Computed values

crystal & case & functional & remark & result \\
\hline
bare Si(100), with buckled dimers (p(2×2)) & band of the Si-N stretch of N bonded to two C, Hf and Si (mixed with the skeletal bend at N bonded to two C, Hf and Si; one mode per cell) at the reacting site after the step Hf(NEtMe)4 → Hf(NEtMe)3* + NEtMe*, 1.2 nm² cell & GGA-PBEsol & not checked against measurements; the product may have lower forms & surface-normal component of the infrared intensity per cell 5.0 km/mol \\
α-cristobalite SiO2(101) with 4.9 NH2 per nm² & band of the N-C stretch of CH3 bonded to N (mixed with the C-C stretch of CH3 bonded to C; the lower in wavenumber of 2 such; one mode per cell) at the reacting site after the step N-H* + Hf(NEtMe)4 → N-Hf(NEtMe)3* + HNEtMe, 1.6 nm² cell & rev-vdW-DF2 & not checked against measurements; one of several forms of this termination; the product may have lower forms & surface-normal component of the infrared intensity per cell 1.1 km/mol \\
Ge(100)-(2×1), with one H on each dimer atom & band of the antisymmetric Hf-N stretch of N bonded to two C and Hf (mixed with the rock of CH3 bonded to N; one mode per cell) at the reacting site after the step Ge-H* + Hf(NEtMe)4 → Ge-Hf(NEtMe)3* + HNEtMe, 1.3 nm² cell & r2SCAN+rVV10 & not checked against measurements; this method's intensities are noisy on Si and Ge, and weak ones by twofold or more; the product may have lower forms & surface-normal component of the infrared intensity per cell 0.1 km/mol \\
clean Ru(0001) & band of the C-H stretch of CH3 bonded to N (the higher in wavenumber of 2 such; 2 modes per cell) at the reacting site before the step NMe2* + H* → HNMe2 (earlier: HNMe2 dissociates at a bond to H), 1.0 nm² per periodic cell & GGA-PBEsol & not checked against measurements & surface-normal component of the infrared intensity per cell 40 km/mol \\
β-Si3N4(0001) with surface densities of 6.0 nm⁻² for NH2 and 6.0 nm⁻² for NH & band of the symmetric N-C stretch of CH3 bonded to N (mixed with the rock of CH3 bonded to N; 2 modes per cell) at the reacting site after the step N-H* + HfCp(NMe2)3 → N-Hf(C5H5)(NMe2)2* + HNMe2, 1.5 nm² per periodic cell & rev-vdW-DF2 & not checked against measurements; the product may have lower forms & surface-normal component of the infrared intensity per cell 11 km/mol \\
hydroxylated α-Al2O3(0001) (15.3 bridging OH/nm²) & band of the bend of OH bonded to two Al (one mode per cell) at the reacting site after the step O-H* + SiH3(NSi2H6) → O-SiH3* + disilazane, 1.4 nm² per periodic cell & r2SCAN+rVV10 & not checked against measurements; the product may have lower forms & surface-normal component of the infrared intensity per cell 4.5 km/mol \\
hydroxylated monoclinic HfO2(-111) slab carrying 2.3 bridging and 2.3 terminal OH groups per square nanometer & band of the bend of OH bonded to Hf (one mode per cell) at the reacting site before the step O-H* + WF6 → O-WF5* + HF, 1.3 nm² per periodic cell & GGA-PBEsol & not checked against measurements; rough, from few k-points & IR band intensity per simulation cell (sum over both field directions parallel to the surface) 74 km/mol \\
InP(100)-(2×2), ending in P dimers with one H each & band of the P-H stretch of PH bonded to two In and P (4 modes per cell), 1.4 nm² per periodic cell & rev-vdW-DF2 & not checked against measurements & surface-normal component of the infrared intensity per cell 13 km/mol \\
hydroxylated MgO(111), with 13.1 bridging OH per nm² & band of the bend of OH bonded to three Mg and Mo (the higher in wavenumber of 2 such; one mode per cell) at the reacting site after the step O-H* + MoO2Cl2 → O-MoO2Cl* + HCl, 0.9 nm² per periodic cell & r2SCAN+rVV10 & not checked against measurements; the product may have lower forms & surface-normal component of the infrared intensity per cell 110 km/mol \\